Simulation summary

formula; symmetry; functional; remark; energy relative to the composition-weighted average of LiIn₂BiSe₂ and LiIn₂BiS₂ in their I4̄m2 forms [meV atom⁻¹]
BiIn₂LiSeS; Imm2, orthorhombic; BEEF-vdW; doubtful: it includes the strain energy of another functional's geometry; 1.934